crystal	symmetry	method	result
Pt9Zn2Sn	P4/mmm	r2SCAN	E_f -0.37 eV per atom
Ca2RhPt3Ge4	P-4m2, #115	r2SCAN	Rh 4d electron count per atom (filled states) 8.4; EF-referenced center of mass of the occupied Rh 4d partial DOS -2.92 eV; Pt 5d electron count per atom (filled states) 9.0; EF-referenced center of mass of the occupied Pt 5d partial DOS -4.13 eV; Ge 4s electron count per atom (filled states) 1.5; EF-referenced center of mass of the occupied Ge 4s partial DOS -9.26 eV
La2Tc2Br	P6_3/mmc, #194	r2SCAN+rVV10	volume-normalised absorption cross-section of a small spherical particle in water over 400–700 nm 11 μm²/μm³; volume-normalised absorption cross-section of a small spherical particle in water over 700–1350 nm 3.9 μm²/μm³
BaSrMn2O5	P4/mmm	r2SCAN	mean atomic spin moment of manganese including its induced spin density 3.71 μ_B